Computed values

r2SCAN+rVV10 gives MoF6 on GaN(0001) with the top Ga atoms 75% OH- and 25% H2O-covered (coverage 0.95 per nm², intact) (remark: partly dissociated, with a bond stretched by over 18%; the slab has an unscreened polarization field; the surface is metastable, as it has a lower form; at best metastable, as a reacted form is lower in r2SCAN+rVV10; a bond of the surface opens) a shortest bond from adsorbate Mo to surface O of 1.77 Å, a shortest hydrogen bond donated by surface O-H groups, H···F distance of 1.62 Å and a largest Mo-F bond length change upon adsorption of 0.443 Å.